Computed values

Q: What does r2SCAN give for titanium aluminide (TiAl) [Pmma, #51]?
A: The g(EF) is 0.54 per eV per atom.

Q: What does r2SCAN give for W₂Co₃P [P6₃/mmc, #194]?
A: The g(EF) is 0.79 per eV per atom.

Task: estimate the r2SCAN result for NbRu4Sn3 [I4/mmm].
Answer: g(EF) 0.32 per eV per atom

Task: estimate the r2SCAN result for Zr2NiSi [Amm2].
Answer: g(EF) 1.00 per eV per atom

Task: estimate the r2SCAN+rVV10 result for Rb₂RhCl₆ [Fm3̄m, #225].
Answer: g(EF) 0.74 per eV per atom

Task: estimate the r2SCAN result for dicobalt boride (Co₂B) [Pnma, #62].
Answer: g(EF) 0.83 per eV per atom

Q: What does r2SCAN give for YSc₁₄Zr [P4/mmm, #123]?
A: The g(EF) is 1.02 per eV per atom.

Q: What does r2SCAN give for FeRh₄Ga₅ [P4/mmm, #123]?
A: The g(EF) is 0.28 per eV per atom.

Task: estimate the r2SCAN result for LaFeSn₂ [P1̄, #2].
Answer: g(EF) 0.38 per eV per atom

Q: What does r2SCAN give for EuCoGe₃ [I4mm, #107]?
A: The g(EF) is 0.52 per eV per atom.

Task: estimate the r2SCAN+rVV10 result for Zr₂InBi₂ [P4/mbm, #127].
Answer: g(EF) 0.55 per eV per atom

Q: What does r2SCAN+rVV10 give for Ag3TeSe [R-3m]?
A: The g(EF) is 0.012 per eV per atom.